First-principles data

Compound	Case	Theory	Result
gaseous InBr3(C2H4)⁻	doublet, anion of: tribromo(ethylene)indium	ωB97X-D3(BJ)	In-Br distance (center to ligand) 2.528 Å; shortest In-C distance (center to ligand) 2.202 Å; longest In-C distance (center to ligand) 2.999 Å; smallest Br-In-Br angle 107 degrees; largest Br-In-Br angle 108 degrees; smallest Br-In-C2H4 angle 102 degrees
gaseous InBr3(CO)	name: tribromo(carbonyl)indium	ωB97X-D3(BJ)	In-Br distance (center to ligand) 2.433 Å; In-C distance 2.615 Å; Br-In-Br angle 119 degrees; smallest Br-In-C angle 94 degrees; largest Br-In-C angle 95 degrees